Relaxed structures from a DFT study of the etch step (*Ge)(*Si)(*SiH)GeF + HF(g) → (*Ge)(*Si)GeF2 + *SiH2 (HF breaking the Ge-Si dimer bond) on Si0.5Ge0.5(100)-(2×1), with one H on each dimer atom

They can include metastable forms, forms that only their symmetry keeps from distorting, and reference structures, such as a clean host or a free molecule. Many lattices were held, and may come from another functional. Learned potentials proposed many of the starting structures, and made any amorphous part.

A slab (2 F, 28 Ge, 24 H and 28 Si atoms), relaxed in r2SCAN+rVV10 with the first 32 atoms held:
82
Lattice="11.0667 0 0 0 11.0667 0 0 0 25" pbc="T T F"
H 3.598 0.842 6.015
H 9.121 0.841 6.005
H 4.704 1.916 6.021
H 10.257 1.954 6.036
H 0.807 3.582 6.037
H 6.372 3.599 6.016
H 1.93 4.685 6.029
H 7.483 4.721 6.046
H 9.133 6.326 6.044
H 3.584 6.371 6
H 4.724 7.489 6.036
H 10.237 7.505 6.044
H 0.831 9.102 6.049
H 6.342 9.119 6.042
H 1.928 10.234 6.016
H 7.467 10.225 6.018
Ge 2.767 0 6.959
Ge 8.3 0 6.959
Si 0 2.767 6.959
Ge 5.533 2.767 6.959
Ge 2.767 5.533 6.959
Si 8.3 5.533 6.959
Si 0 8.3 6.959
Si 5.533 8.3 6.959
Si 1.383 1.383 8.343
Ge 6.917 1.383 8.343
Si 4.15 4.15 8.343
Ge 9.683 4.15 8.343
Si 1.383 6.917 8.343
Si 6.917 6.917 8.343
Ge 4.15 9.683 8.343
Ge 9.683 9.683 8.343
Si 2.723 2.805 9.673
Si 0.056 5.511 9.705
Ge 5.533 5.535 9.728
Ge 2.752 8.282 9.748
Si 8.258 8.3 9.687
Si 5.547 11.047 9.718
Ge 11.064 0.047 9.768
Ge 8.333 2.743 9.795
Ge 4.118 1.388 10.994
Ge 9.666 6.897 10.99
Si 1.366 4.12 11.133
Si 6.935 4.168 11.07
Si 1.4 9.708 11.071
Si 9.717 1.401 11.243
Ge 4.16 6.922 11.23
Ge 6.906 9.666 11.169
Ge 5.534 2.78 12.376
Si 8.277 5.546 12.369
Ge 11.048 8.33 12.374
Si 2.765 11.065 12.378
Si 0.04 2.767 12.592
Ge 2.739 5.471 12.615
Si 5.546 8.304 12.648
Ge 8.331 11.061 12.641
Si 1.459 1.3 13.848
Si 4.116 9.794 13.845
Ge 6.82 1.435 13.944
Ge 9.627 4.236 13.866
Si 6.988 6.837 13.858
Ge 1.269 6.937 13.926
Si 9.765 9.612 13.922
Ge 4.22 4.064 13.971
Ge 2.219 8.896 15.013
Si 6.058 5.081 15.127
Ge 8.791 7.787 15.144
Si 0.467 10.622 15.083
Si 5 0.463 15.156
Ge 3.256 2.177 15.195
Ge 7.769 3.323 15.173
Si 10.508 6.046 15.163
H 5.402 0.032 16.521
H 5.719 5.497 16.518
H 0.158 10.97 16.496
H 2.826 2.551 16.624
H 8.183 2.98 16.621
H 10.864 5.647 16.554
H 8.362 8.163 16.578
F 2.682 8.536 16.733
H 2.808 9.971 17.445
F 2.827 10.905 17.593

A slab (2 F, 28 Ge, 24 H and 28 Si atoms), relaxed in r2SCAN+rVV10 with the first 32 atoms held:
82
Lattice="11.0667 0 0 0 11.0667 0 0 0 25" pbc="T T F"
H 3.598 0.842 6.015
H 9.121 0.841 6.005
H 4.704 1.916 6.021
H 10.257 1.954 6.036
H 0.807 3.582 6.037
H 6.372 3.599 6.016
H 1.93 4.685 6.029
H 7.483 4.721 6.046
H 9.133 6.326 6.044
H 3.584 6.371 6
H 4.724 7.489 6.036
H 10.237 7.505 6.044
H 0.831 9.102 6.049
H 6.342 9.119 6.042
H 1.928 10.234 6.016
H 7.467 10.225 6.018
Ge 2.767 0 6.959
Ge 8.3 0 6.959
Si 0 2.767 6.959
Ge 5.533 2.767 6.959
Ge 2.767 5.533 6.959
Si 8.3 5.533 6.959
Si 0 8.3 6.959
Si 5.533 8.3 6.959
Si 1.383 1.383 8.343
Ge 6.917 1.383 8.343
Si 4.15 4.15 8.343
Ge 9.683 4.15 8.343
Si 1.383 6.917 8.343
Si 6.917 6.917 8.343
Ge 4.15 9.683 8.343
Ge 9.683 9.683 8.343
Si 2.723 2.807 9.672
Si 0.054 5.514 9.707
Ge 5.53 5.535 9.727
Ge 2.751 8.28 9.745
Si 8.262 8.299 9.689
Si 5.55 11.046 9.719
Ge 11.063 0.045 9.766
Ge 8.332 2.742 9.793
Ge 4.117 1.386 10.989
Ge 9.671 6.903 10.999
Si 1.365 4.123 11.134
Si 6.931 4.165 11.068
Si 1.398 9.704 11.066
Si 9.714 1.399 11.239
Ge 4.155 6.919 11.229
Ge 6.912 9.664 11.171
Ge 5.533 2.775 12.377
Si 8.275 5.543 12.364
Ge 11.061 8.33 12.389
Si 2.765 11.059 12.364
Si 0.036 2.765 12.581
Ge 2.726 5.48 12.623
Si 5.54 8.305 12.64
Ge 8.336 11.059 12.649
Si 1.45 1.288 13.826
Si 6.97 6.827 13.847
Si 4.102 9.784 13.831
Ge 6.82 1.433 13.949
Ge 9.625 4.23 13.857
Si 9.781 9.623 13.937
Ge 4.219 4.069 13.965
Ge 1.283 6.958 13.957
Si 4.988 0.451 15.133
Si 6.056 5.075 15.132
Ge 8.792 7.767 15.101
Ge 2.252 8.898 15.084
Si 0.491 10.624 15.105
Ge 3.247 2.17 15.163
Ge 7.77 3.32 15.173
Si 10.514 6.031 15.156
H 5.344 0.027 16.516
H 5.719 5.497 16.521
H 0.18 11.056 16.494
H 2.813 2.513 16.604
H 8.188 2.982 16.622
H 10.828 5.629 16.555
H 8.359 8.133 16.556
F 2.803 8.538 16.72
H 9.995 8.358 17.453
F 10.918 8.454 17.505

A slab (2 F, 28 Ge, 24 H and 28 Si atoms), relaxed in r2SCAN+rVV10 with the first 32 atoms held:
82
Lattice="11.0667 0 0 0 11.0667 0 0 0 25" pbc="T T F"
H 3.598 0.842 6.015
H 9.121 0.841 6.005
H 4.704 1.916 6.021
H 10.257 1.954 6.036
H 0.807 3.582 6.037
H 6.372 3.599 6.016
H 1.93 4.685 6.029
H 7.483 4.721 6.046
H 9.133 6.326 6.044
H 3.584 6.371 6
H 4.724 7.489 6.036
H 10.237 7.505 6.044
H 0.831 9.102 6.049
H 6.342 9.119 6.042
H 1.928 10.234 6.016
H 7.467 10.225 6.018
Ge 2.767 0 6.959
Ge 8.3 0 6.959
Si 0 2.767 6.959
Ge 5.533 2.767 6.959
Ge 2.767 5.533 6.959
Si 8.3 5.533 6.959
Si 0 8.3 6.959
Si 5.533 8.3 6.959
Si 1.383 1.383 8.343
Ge 6.917 1.383 8.343
Si 4.15 4.15 8.343
Ge 9.683 4.15 8.343
Si 1.383 6.917 8.343
Si 6.917 6.917 8.343
Ge 4.15 9.683 8.343
Ge 9.683 9.683 8.343
Si 2.723 2.808 9.672
Si 0.054 5.514 9.707
Ge 5.53 5.535 9.727
Ge 2.751 8.28 9.745
Si 8.261 8.3 9.689
Si 5.55 11.047 9.718
Ge 11.062 0.046 9.766
Ge 8.331 2.742 9.793
Ge 4.117 1.387 10.989
Ge 9.67 6.903 11
Si 1.364 4.123 11.134
Si 6.931 4.166 11.069
Si 1.397 9.705 11.066
Si 9.713 1.399 11.239
Ge 4.154 6.919 11.229
Ge 6.91 9.664 11.171
Ge 5.533 2.775 12.377
Si 8.275 5.544 12.365
Ge 11.059 8.332 12.389
Si 2.765 11.06 12.364
Si 0.034 2.765 12.581
Ge 2.725 5.481 12.623
Si 5.539 8.304 12.64
Ge 8.335 11.059 12.649
Si 1.449 1.289 13.825
Si 6.971 6.829 13.85
Si 4.103 9.785 13.83
Ge 6.82 1.433 13.949
Ge 9.625 4.232 13.858
Si 9.781 9.623 13.938
Ge 4.219 4.071 13.964
Ge 1.283 6.959 13.955
Si 4.987 0.453 15.133
Si 6.056 5.076 15.132
Ge 8.793 7.77 15.107
Ge 2.253 8.899 15.082
Si 0.491 10.625 15.104
Ge 3.247 2.173 15.162
Ge 7.769 3.321 15.172
Si 10.515 6.033 15.156
H 5.338 0.03 16.518
H 5.717 5.496 16.522
H 0.181 11.053 16.494
H 2.813 2.517 16.603
H 8.187 2.983 16.622
H 10.83 5.629 16.553
H 8.363 8.131 16.562
F 2.798 8.54 16.719
H 10.047 8.318 17.49
F 10.97 8.423 17.476

A slab (2 F, 28 Ge, 24 H and 28 Si atoms), relaxed in r2SCAN+rVV10 with the first 32 atoms held:
82
Lattice="11.0667 0 0 0 11.0667 0 0 0 25" pbc="T T F"
H 3.598 0.842 6.015
H 9.121 0.841 6.005
H 4.704 1.916 6.021
H 10.257 1.954 6.036
H 0.807 3.582 6.037
H 6.372 3.599 6.016
H 1.93 4.685 6.029
H 7.483 4.721 6.046
H 9.133 6.326 6.044
H 3.584 6.371 6
H 4.724 7.489 6.036
H 10.237 7.505 6.044
H 0.831 9.102 6.049
H 6.342 9.119 6.042
H 1.928 10.234 6.016
H 7.467 10.225 6.018
Ge 2.767 0 6.959
Ge 8.3 0 6.959
Si 0 2.767 6.959
Ge 5.533 2.767 6.959
Ge 2.767 5.533 6.959
Si 8.3 5.533 6.959
Si 0 8.3 6.959
Si 5.533 8.3 6.959
Si 1.383 1.383 8.343
Ge 6.917 1.383 8.343
Si 4.15 4.15 8.343
Ge 9.683 4.15 8.343
Si 1.383 6.917 8.343
Si 6.917 6.917 8.343
Ge 4.15 9.683 8.343
Ge 9.683 9.683 8.343
Si 2.724 2.807 9.67
Si 0.055 5.512 9.707
Ge 5.534 5.532 9.728
Ge 2.753 8.279 9.747
Si 8.263 8.297 9.688
Si 5.551 11.043 9.719
Ge 11.062 0.047 9.766
Ge 8.33 2.744 9.794
Ge 4.12 1.39 10.985
Ge 9.666 6.895 10.998
Si 1.368 4.12 11.132
Si 6.936 4.168 11.076
Si 1.397 9.706 11.064
Si 9.713 1.4 11.241
Ge 4.165 6.922 11.229
Ge 6.911 9.657 11.17
Ge 5.537 2.774 12.378
Si 8.272 5.55 12.38
Ge 11.053 8.331 12.379
Si 2.766 11.065 12.359
Si 0.034 2.769 12.585
Ge 2.742 5.473 12.613
Ge 8.335 11.054 12.645
Si 5.553 8.296 12.651
Si 1.457 1.298 13.826
Si 4.119 9.794 13.816
Ge 6.825 1.429 13.948
Ge 9.627 4.234 13.867
Si 6.984 6.835 13.88
Ge 1.275 6.937 13.931
Si 9.767 9.605 13.933
Ge 4.232 4.074 13.969
Ge 2.236 8.904 14.997
Si 4.989 0.454 15.137
Si 6.066 5.073 15.149
Si 0.479 10.623 15.079
Ge 3.255 2.178 15.164
Ge 7.773 3.314 15.176
Si 10.509 6.046 15.164
Ge 8.788 7.785 15.159
F 5.274 8.164 16.347
H 5.334 0.032 16.522
H 5.728 5.444 16.549
H 0.2 10.985 16.498
H 2.814 2.519 16.604
H 8.194 2.962 16.622
H 10.871 5.642 16.553
H 8.37 8.163 16.593
H 4.367 8.275 16.608
F 2.806 8.528 16.686
